## Tl3BrCl2 (space group Immm)
r2SCAN+rVV10 shifted to the HSE06 gap results
direct absorption onset at α = 1 μm⁻¹: 2.90 eV
computed absorption onset energy minus bandgap: 0.03 eV
direct absorption onset at α = 10 μm⁻¹: 3.88 eV
direct optical absorption coefficient α at λ = 589 nm: 0.00 per μm
ideal PCE at 0.5 μm absorber thickness (direct transitions only): 5.5 %

## Al4Ga3InSr2 (space group No. 115)
r2SCAN results
4p-projected electron count per Ga site in the occupied bands: 2.5
normalized first moment of the occupied Ga 4p projected density of states about EF: -3.06 eV
3p-projected electron count per Al site in the occupied bands: 2.2
normalized first moment of the occupied Al 3p projected density of states about EF: -3.49 eV